Computed values

YLuAl2O6 [I-42m], at 10 GPa by PBE+SOC => calculated energy band gap 3.81 eV
AgAlSSe [Cc, no. 9], under biaxial strain of +0.75% in the (010) plane by HSE06@PBE => calculated energy band gap 2.49 eV